| Compound | Case | Functional | Remark | ΔBE(O 1s) relative to the O mean in the defect-free film [eV] |
|---|---|---|---|---|
| amorphous 2:1:3 indium-gallium-zinc oxide | O atom (of a hydroxyl; neighbours Zn at 2.07 Å (which has 4 O), In at 2.18 Å (6 O), In at 2.38 Å (5 O); H at 0.972 Å; 0.97 Å from the defect) at interstitial H (charge -1; as a hydroxyl; nearest metals Zn at 2.5 Å, In at 2.5 Å, Zn at 2.5 Å, Zn at 2.6 Å and In at 2.7 Å) | HSE06 ΔSCF on r²SCAN geometries | a learned potential made the glass; it may ionize in a larger cell; metals trap two of the electrons, and in HSE06 such forms are almost never as stable as charge +1; without the cell's charged background, about 0.2 eV higher per unit of positive charge | 1.35 |